Crystal & Space group & Functional & Formation energy from the elements [eV per atom] \\
\hline
cubic Ba4Ta6O19 & I23 & r2SCAN+rVV10 & -3.30 \\
monoclinic Ag2HgSnTe2Se2 & C2 & r2SCAN+rVV10 & -0.20 \\
TbFe6Sn6 & Cmcm & DFT-r2SCAN & -0.08 \\
LiCuGa2Te4 & I-4 & r2SCAN+rVV10 & -0.51 \\
GeSi3Te4 & R3m & r2SCAN+rVV10 & 0.17 \\
tetragonal KNb4O6 & P4/mmm & DFT-r2SCAN & -2.48 \\
rhombohedral SrRh12B6 & R-3m & DFT-r2SCAN & -0.39 \\
hexagonal Ta2CrB6 & P6/mmm & DFT-r2SCAN & -0.60 \\